Calculated properties

[r2SCAN] Ti4FeCo intermetallic (P4/mmm, tetragonal): magnetic moment = 0.19 Bohr magnetons per atom
[r²SCAN+U] BiMnAlO5 (Pbam): magnetic moment = 0.00 Bohr magnetons per atom